First-principles data

Mg2Rh4AlSi (P4/mmm) by PBEsol → bulk modulus 186 GPa
AuSbO4 (C2/c, #15) by rVV10 → bulk modulus 37 GPa
LaLuScAu3 (I4/mmm) by MACE-MPA-0 (machine-learned potential) → bulk modulus 84 GPa
YSc2Al3N6 (P3m1, #156) by PBEsol → bulk modulus 217 GPa
Ta7Pt (I4/mmm, #139) by MACE-MPA-0 (machine-learned potential) → bulk modulus 242 GPa
RhCu7 (Fm-3m, #225) by PBEsol → bulk modulus 182 GPa
TaW2Ru (Pm) by PET-OMAD-S (machine-learned potential) → bulk modulus 274 GPa
V5Cu (Cmmm) by HSE06 → bulk modulus 193 GPa
Heusler TaRu2Al (Fm-3m) by PBEsol → bulk modulus 262 GPa
Cd3HgSTe3 (Pm, #6) by PBEsol → bulk modulus 44 GPa
rock-salt PbSe by LDA → bulk modulus 59 GPa [measured: bulk modulus = 54 GPa (cubic, from single-crystal elastic constants)]
YTl2BiSe3S (Pm, #6) by PBEsol → bulk modulus 45 GPa
Ba4SeTe3 (Pmmm, #47) by PET-MAD-S 1.6 (machine-learned potential) → bulk modulus 32 GPa
LaCo2SiAs (I4mm) by PET-OMat-S (machine-learned potential) → bulk modulus 109 GPa
InAlBP3 (Pmn21) by PET-OMAD-S (machine-learned potential) → bulk modulus 89 GPa
LiPtH (P4/mmm, #123) by PET-OMat-S (machine-learned potential) → bulk modulus 103 GPa